First-principles data

Antimony incorporated on the copper sublattice (SbCu) in orthorhombic CuO$_3$Sr$_2$ in Immm (1 in 5) was studied in PBEsol (remark: doubtful: the average over energy may be far from the value at the Fermi level itself, and can even change the other way), where its mean density of states in a window of roughly ±0.4 eV centred on E$_F$ equals 0.146 states/eV per atom.
Mn3FePdNi5 in Pmm2 was studied in r2SCAN (remark: doubtful: it relaxed to a cell whose proportions differ from the given one's by over 8%), where its mean density of states in a window of roughly ±0.4 eV centred on E$_F$ equals 0.658 states/eV per atom, its spin polarization near the Fermi level equals -48.62 %, its Voigt–Reuss–Hill shear modulus equals 67.17 GPa, its Young's modulus (Voigt–Reuss–Hill average) equals 177.5 GPa, its max. Γ phonon freq. (computed cell) equals 279.6 cm-1 and its maximum local spin moment equals 3.771 μ_B.